## KSbF4 [C2]
HSE results
theoretical energy band gap: 5.7 eV

## K2TaBr6 [Fm-3m, #225], +1.5% biaxial strain in the (001) plane
r²SCAN results
theoretical energy band gap: 0.0 eV

## SrCaO2 [P-3m1]
M06-2X results
theoretical energy band gap: 7.1 eV

## Nb2IrCo [R-3m, #166]
GGA-PBEsol results
theoretical energy band gap: 0.0 eV

## B2SbAs [Cm, #8], Cm order with 56% unlike pairs
GLLB-SC results
theoretical energy band gap: 1.0 eV

## LiHf2Cl6 [P-31m, #162]
v2-sregTM results
theoretical energy band gap: 0.0 eV

## Nb3WFe2 [P4/mmm, #123], spins ferromagnetic
vdW-DF-cx results
theoretical energy band gap: 0.0 eV

## 1T-NbS2, -1.5% uniaxial strain along [0001], other dimensions held
HSE06+D3(BJ) results
theoretical energy band gap: 0.0 eV
lab value: unstrained NbS2 (2H, P63/mmc): band gap 0 eV (a metal, no gap)

## cubic Pb2ScTaO6 [Fm-3m]
DD-RSH-CAM results
theoretical energy band gap: 4.6 eV

## Na2CdSnSSe3 [Cm, #8]
LDA results
theoretical energy band gap: 0.7 eV

## Ta2W3Mo4 [P-3m1]
HSE results
theoretical energy band gap: 0.0 eV

## TaTiVSnS8 [P2/m, #10]
rev-vdW-DF2 results
theoretical energy band gap: 0.0 eV

## CuGe2SSe2 [P3m1]
SOGGA11 results
theoretical energy band gap: 0.0 eV

## Mg2SiO4 [C2/m]
HSE results
theoretical energy band gap: 6.1 eV
lab value: Mg2SiO4 (forsterite, Pnma): optical gap 7.5 eV (single crystal, onset of absorption, possibly excitonic, band gap may be higher, optical transmission)

## KTlCl4 [I41/a], +1.5% biaxial strain in the (100) plane
GW (G₀W₀@PBE) results
theoretical energy band gap: 4.9 eV

## fluorite-type PtAl2 [Fm-3m, #225], +1% uniaxial strain along [111]
GGA-PBEsol results
theoretical energy band gap: 0.0 eV
lab value: unstrained PtAl2 (Fm-3m): band gap 0 eV (a metal, no gap)

## SrWF6 [Fm-3m]
WC results
theoretical energy band gap: 0.0 eV

## NiVGe [I4/mmm, #139]
GGA-PBEsol results
theoretical energy band gap: 0.0 eV

## InGa2Al2P5 [I-4m2, #119]
LAK results
theoretical energy band gap: 2.1 eV

## Ga6As3P2Sb [Cm, #8], +3% uniaxial strain along [001]
LC-ωPBE results
theoretical energy band gap: 4.9 eV

## PtZr3S6Se2 [R-3m, #166], +1.6% uniaxial strain along [0001], other dimensions held
GGA-PBEsol results
theoretical energy band gap: 0.1 eV

## Pb2MgSe3 [Immm, #71], +3% biaxial strain in the (001) plane, other dimensions held
DD-r2SCANH results
theoretical energy band gap: 1.4 eV

## GaSiO3 [P-31m, #162], +2.25% shear strain between [1-100] and [0001]
LAK results
remark: doubtful: the cell may not be fully relaxed
theoretical energy band gap: 4.6 eV

## ScInGaCrO6 [R3, #146]
PBE0 results
theoretical energy band gap: 4.7 eV